Computed values

Ti occupying a Si site at the coincidence-site-lattice Σ5 (310)[001] symmetric tilt boundary in fluorite NiSi$_{2}$, ground-state solute position, one solute per 0.92 nm² of boundary by r2SCAN -> r$_{min}$(Ti–Si) measured from the solute 2.44 Å, r$_{min}$(Ti–Ni) measured from the solute 2.64 Å, Q$_{Bader}$(Ti solute) 1.30 e, Voronoi volume of the Ti solute 13.1 Å³